DFT results

Crystal  Symmetry  System  Theory  Remark  Result
bare C54-TiSi2(001)  -  surface Ti atom (bonded to 7 Si, and to F of the adsorbate; 0.1 Å above the adsorbate-free surface's top heavy atom) beside reacted SF4 (split into S (on Si and Ti), 3 × F (on Ti) and F (on Si and Ti)), coverage 0.64 per nm²  r2SCAN on r2SCAN+rVV10 geometries  the thin slab distorts; the surface is metastable, as it has a lower form; other products may be lower  initial-state Bader charge of Ti (no core hole) 1.50 e; final-state partial charge on Ti from Bader analysis, including the charge of the core hole 1.09 e
tetragonal Nb4N3  I4/mmm  titanium hopping between interstitial positions  r2SCAN  -  net Bader charge of the Ti atom in the transition state 1.41 e; μ(Ti) at the transition state 0 μ_B; relaxation volume ΔV_rel at the transition state 19.3 Å3; shortest Ti-N interatomic distance at the saddle point 2.08 angstrom
TiN(100) (clean surface)  -  surface Ti atom (bonded to 5 N, and to Zn of the adsorbate; level with the adsorbate-free surface's top heavy atom; one of 2 alike) beside the adsorbed product of the step ZnEt2 → ZnEt* + Et*, coverage 0.86 per nm²  r2SCAN on r2SCAN+rVV10 geometries  the product may have lower forms  initial-state Bader charge of Ti (no core hole) 1.74 e; final-state partial charge on Ti from Bader analysis, including the charge of the core hole 1.36 e; range of initial-state Ti 2p3/2 core-level shifts among like atoms (max − min) 0.24 eV
m-HfO2  -  nitrogen interstitial paired with titanium at the hafnium position, charge +3, atom: Ti with 6 O at 1.84 to 2.34 Å and 1 N at 2.29 Å, part of the defect  r2SCAN  -  ground-state partial charge on titanium from Bader analysis 2.25 e
hexagonal ZrB2  P6/mmm  titanium interstitial  r2SCAN  -  q_Bader(Ti) 0.80 e; Ti site moment, m(Ti) 0 μ_B; V_rel 24.4 Å3; shortest Ti-Zr interatomic distance 1.93 angstrom; shortest Ti-B interatomic distance 2.12 angstrom
bare AlN(10-10)  -  Ti atom (in C6H18N3Ti; bonded to 3 N, and to 2 N of the surface) of the adsorbed product of the step Ti(NMe2)4 → Ti(NMe2)3* + NMe2*, coverage 1.08 per nm²  r2SCAN on r2SCAN+rVV10 geometries  the product may have lower forms; less sure, as electrons probably drifted into a level that the hole pulls down  final-state partial charge on Ti from Bader analysis, including the charge of the core hole 1.71 e; number of electrons gained by the adsorbate on core-hole formation from Bader analysis, which overestimates the charge transfer 0.58
OH-terminated anatase TiO2(001) (4.7 terminal OH nm⁻²)  -  surface Ti atom (bonded to 6 O; 1.5 Å below the adsorbate-free surface's top heavy atom) beside intact adsorbed SiCl4, coverage 0.78 per nm²  r2SCAN on r2SCAN+rVV10 geometries  the real surface's full reconstruction is left out; less sure, as electrons probably drifted into a level that the hole pulls down  final-state partial charge on Ti from Bader analysis, including the charge of the core hole 2.14 e
cubic SrTiO3  Pm-3m  cubic perovskite structure  r2SCAN  -  net Bader charge of Ti on the site with 6 O nearest neighbors 2.32 e
Ni2Si  Pnma  Ti migration by the vacancy mechanism, on Ni's site, paired with a vacancy of Ni, axes b < a < c  r2SCAN  -  titanium Bader net charge in the minimum-energy state 1.42 e; magnetic moment of Ti in the lowest-energy state 0 μ_B; defect-induced volume change upon relaxation, lowest-energy state 2.2 Å3; nearest titanium-silicon separation in the lowest-energy state 2.54 angstrom; nearest titanium-nickel separation in the lowest-energy state 2.56 angstrom